DFT results

* gaseous Sb(OMe)⁺, doublet, cation of: methoxoantimony: ωB97X-D3(BJ) Hirshfeld charge on the Sb atom 0.94 e, Hirshfeld charge on the methoxo ligand 0.06 e, Hirshfeld spin population on the Sb atom 0.92, Hirshfeld spin population on the methoxo ligand 0.08
* wurtzite-type AlN with magnesium substituted on 12.5% and tungsten on 4.17% of the cation sites, stress-free, one quasi-random Al40Mg6W2N48 cell: r²SCAN+rVV10 static permittivity perpendicular to c (at fixed strain) 8.52, static permittivity along c (at fixed strain) 10.77
* gas-phase dissociative electron attachment e⁻ + ZnMe(vinyl) → ZnMe + C2H3⁻: ωB97M-V//ωB97X-D3(BJ) (remark: not checked against measurements) thermochemical threshold energy at 0 K 2.80 eV
* InGaZnO4 (P2/m), tungsten-for-gallium substitution, with its cations ordered, in its lowest form at each charge: DD-r²SCAN (remark: the supercell may bias an open shell's anisotropy; not checked against measurements) slope of the formation energy with tensile biaxial strain in the (001) plane (charge +2, Fermi level at the valence band top) 72 meV/%, slope of the formation energy with tensile strain under uniaxial stress along [100] (charge +2, Fermi level at the valence band top) 15 meV/%
* AlN:Mg,Hf (16.7 and 16.7 cat%, respectively), layered hexagonal structure with the layers fixed flat, stress-free, one quasi-random Al32Mg8Hf8N48 cell: GGA-PBEsol (remark: not checked against measurements) lattice constant a 3.422 Å, lattice constant c 4.275 Å
* amorphous WO3 with 4.1 OH per nm² (a model of tungsten's native oxide) versus methylated amorphous SiO2 (a model of SiOCH), with 2.8 Si-CH3 and 1.4 OH per nm², initial uptake of bis(ethylcyclopentadienyl)ruthenium with no inhibitor, precursor at 10 Pa: transition-state theory on optB88-vdW//r²SCAN+rVV10 (no better than guessing on published processes) (remark: r2SCAN+rVV10 missed its lab check on sticking probabilities; first steps on ideal surfaces, not a film's selectivity; one patch of a glass that a learned potential made; the limits are for a further step that takes 1 s or no time; the slab may have a lower form; this approach missed its lab check on selectivity; uptake on SiOCH may be too high; uptake on oxidised W may be too low) lower limit of log10 of the uptake rate on oxidised W over that on SiOCH (150 °C) 7.3, upper limit of log10 of the uptake rate on oxidised W over that on SiOCH (150 °C) 18.1
* surface reaction Al(CH3)3Cl(ads) + Rh(PF3)2(ads) → Rh(CH3)(PF3)2(ads) + Al(CH3)2Cl(ads) on Rh(211): harmonic transition-state theory on rev-vdW-DF2 (remark: this method missed its lab check on barriers; a pose with a barely broken bond is lower; only an estimate, as no saddle converged) log10 of the forward rate constant in s⁻¹ (200 °C, per site at unit coverages) 2.6, log10 of the forward rate constant in s⁻¹ (300 °C, per site at unit coverages) 4.2, log10 of the forward rate constant in s⁻¹ (400 °C, per site at unit coverages) 5.3
* the gas-phase ligand exchange IrF6 + BH3 → IrHF5 + BH2F: ωB97M-V on a saddle from the learned potential OrbMol-v2 (remark: not checked against measurements; DFT didn't confirm this saddle; strong spin-orbit coupling is left out) transition-state electronic energy relative to the separated reactants (quartet path, step 1 of 2) -35.1 kJ/mol